Simulation summary

hydrogen-passivated silicon (001) surface with 2×1 periodicity, reaction GeCl4(g) + H* → GeCl3* + HCl(g) (exchange with a surface group; the two bonds swap partners) at a surface Si atom, 2.36 nm² cell | transition-state theory on r2SCAN+rVV10 (remark: not checked against measurements) | base-10 logarithm of the per-site rate (s⁻¹, per free site) of barrier crossing from the gas at 1 Torr and 400 °C: -7.4 | base-10 logarithm of the per-site rate (s⁻¹, per free site) of barrier crossing from the gas at 1 Torr and 600 °C: -5.0 | base-10 logarithm of the per-site rate (s⁻¹, per free site) of barrier crossing from the gas at 1 Torr and 800 °C: -3.5 | base-10 logarithm of the per-site rate (s⁻¹, per free site) of barrier crossing from the gas at 1 Torr and 1000 °C: -2.4 | log10 k (s⁻¹) for barrier crossing from the adsorbed state, 400 °C: 1.5 | log10 k (s⁻¹) for barrier crossing from the adsorbed state, 600 °C: 4.3
H-terminated Ge(001)-(2×1) except at the reaction site, reaction SiCl4(g) → SiCl3* + Cl* (dissociative adsorption) at the two atoms of one dimer (bare Ge and bare Ge), 2.56 nm² cell | transition-state theory on HSE06-D3(BJ)//r2SCAN+rVV10 with a ωB97M-V cluster correction (remark: r2SCAN+rVV10 missed its lab check on barriers) | base-10 logarithm of the per-site rate (s⁻¹, per free site) of barrier crossing from the gas at 1 Torr and 300 °C: 0.6 | base-10 logarithm of the per-site rate (s⁻¹, per free site) of barrier crossing from the gas at 1 Torr and 400 °C: 0.8 | base-10 logarithm of the per-site rate (s⁻¹, per free site) of barrier crossing from the gas at 1 Torr and 500 °C: 0.9 | log10 k (s⁻¹) for barrier crossing from the adsorbed state, 300 °C: 6.7 | log10 k (s⁻¹) for barrier crossing from the adsorbed state, 400 °C: 7.5 | log10 k (s⁻¹) for barrier crossing from the adsorbed state, 500 °C: 8.1
clean Si(001)-(2×1) surface, reaction BH3(g) → BH2* + H* (dissociative adsorption) at neighbouring atoms of two dimers in one row (bare Ge and bare Ge), 2.36 nm² cell | transition-state theory on rev-vdW-DF2//r2SCAN+rVV10 (remark: r2SCAN+rVV10 missed its lab check on barriers; a higher saddle may lie on the way) | base-10 logarithm of the per-site rate (s⁻¹, per free site) of barrier crossing from the gas at 1 Torr and 1000 °C: 4.8 | log10 k (s⁻¹) for barrier crossing from the adsorbed state, 400 °C: 5.9 | log10 k (s⁻¹) for barrier crossing from the adsorbed state, 600 °C: 7.6 | log10 k (s⁻¹) for barrier crossing from the adsorbed state, 800 °C: 8.7 | log10 k (s⁻¹) for barrier crossing from the adsorbed state, 1000 °C: 9.4
a-SiO2 surface, OH coverage 4.1 nm⁻², reaction O-SiHMe2* + H2O → O-SiMe2(OH)* + H2 (co-reactant's ligand exchange; following O-H* + SiH2Me2 → O-SiHMe2* + H2; the grafted Si is bonded to one O of the surface), 1.45 nm² cell | transition-state theory on ωB97M-V//r2SCAN+rVV10 (remark: r2SCAN+rVV10 missed its lab check on barriers; one patch of a glass that a learned potential made) | base-10 logarithm of the per-site rate (s⁻¹, per free site) of barrier crossing from the gas at 1 Torr and 100 °C: -12.1 | base-10 logarithm of the per-site rate (s⁻¹, per free site) of barrier crossing from the gas at 1 Torr and 200 °C: -9.4 | base-10 logarithm of the per-site rate (s⁻¹, per free site) of barrier crossing from the gas at 1 Torr and 300 °C: -7.7 | base-10 logarithm of the per-site rate (s⁻¹, per free site) of barrier crossing from the gas at 1 Torr and 400 °C: -6.5 | log10 k (s⁻¹) for barrier crossing from the adsorbed state, 100 °C: -7.9 | log10 k (s⁻¹) for barrier crossing from the adsorbed state, 200 °C: -4.1
β-Si3N4(10-10), surface coverage 4.5 NH2 nm⁻² and 4.5 NH nm⁻², reaction NH2* + H2S → SH* + NH3 (surface group's replacement), 1.32 nm² cell | transition-state theory on rev-vdW-DF2//r2SCAN+rVV10 (remark: not checked against measurements) | base-10 logarithm of the per-site rate (s⁻¹, per free site) of barrier crossing from the gas at 1 Torr and 100 °C: -6.6 | base-10 logarithm of the per-site rate (s⁻¹, per free site) of barrier crossing from the gas at 1 Torr and 200 °C: -4.9 | base-10 logarithm of the per-site rate (s⁻¹, per free site) of barrier crossing from the gas at 1 Torr and 300 °C: -3.8 | base-10 logarithm of the per-site rate (s⁻¹, per free site) of barrier crossing from the gas at 1 Torr and 400 °C: -3.0 | log10 of the rate constant in s⁻¹ from an intermediate at 100 °C: -1.1 | log10 of the rate constant in s⁻¹ from an intermediate at 200 °C: 1.7